Calculated properties

| compound | space group | case | method | result |
|---|---|---|---|---|
| Sn2Se3 | P-3m1, trigonal | - | HSE06+D3(BJ) | DOS near E_F (about ±0.2 eV) 0.309 states/eV per atom |
| CdHg2Zn2Se5 | Imm2 | (100) surface, 4.2 Å film | DFT-PBEsol | ionisation energy 5.29 eV |
| Hf2N2Se | P63/mmc, hexagonal | (11-20) face, 7.2 Å film | r2SCAN+D3(BJ)-ATM | calculated bandgap energy 1.92 eV |
| Zn4Y3Mg | R-3m, rhombohedral | neutral Y(Zn) (14-fold site), 32-atom cell, from the pure elements | DFT-r2SCAN | formation enthalpy 1.91 eV |
| face-centered cubic Ir | - | - | DFT (LDA) | DOS near E_F (about ±0.2 eV) 0.919 states/eV per atom; mean Fermi speed 7.877 10⁵ m/s |
| AgMgSr6 | - | (100)-oriented film, about 9 Å thick ({110} on the underlying tetragonal axes) | BEEF-vdW | DOS near E_F (about ±0.2 eV) 1.178 states/eV per atom |
| LaTaSi3 | P63/mmc | (11-20) surface, 12.4 Å film | DFT-HSE06 | calculated bandgap energy 0.00 eV |
| Zn6Ca2Si3 | P31m, trigonal | - | DFT-r2SCAN | DOS near E_F (about ±0.4 eV) 0.210 states/eV per atom |
| TaHfSi | P4/nmm, tetragonal | (100) face, 11.3 Å film | DFT-r2SCAN | γ_surf 2.61 J/m2 |
| La3GeS2 | Immm | (001) surface, 12.5 Å film | r2SCAN+SOC | DOS near E_F (about ±0.2 eV) 0.345 states/eV per atom |
| GaPOS3 | P1, triclinic | Cl(O), 16.7% Cl | DFT-HSE06 | calculated largest gap near E_F 1.541 eV; calculated energy gap between occupied and unoccupied states 1.541 eV; total magnetization of the cell 1 μB; maximum local spin moment 0.261 μB |
| GaPt2Zr2 | C2/c, monoclinic | (100) face, 17.7 Å film | DFT-PBEsol | work function φ 3.91 eV |
| W3NbS5Se3 | P3m1, trigonal | neutral Nb(W) (site 3 of 3), 36-atom cell, from the pure elements | rev-vdW-DF2 | formation enthalpy -0.81 eV |
| Ag6YMg | C2/m, monoclinic | neutral V(Ag) (next to 8 Ag, 1 Mg and 3 Y), 32-atom cell | r2SCAN+SOC | DOS near E_F (about ±0.4 eV) 0.386 states/eV per atom |
| Al4CuRu4Nb | Amm2, orthorhombic | (010) face, 4.2 Å film | DFT-PBEsol | γ_surf 2.35 J/m2 |
| Ga2NiBa | Cmcm, orthorhombic | (001) face, 14.1 Å film | DFT-r2SCAN | DOS near E_F (about ±0.2 eV) 0.619 states/eV per atom |